## trigonal HfPd₂P₂ in P3̄m1, trigonal
M11-L results
D(E) averaged from about 0.2 eV below to about 0.2 eV above E_F: 0.644 states/eV per atom

## tetragonal TaNb₅Co₂ in I4/mmm, tetragonal
MS-PBEl results
V/N: 15.9 Å3/atom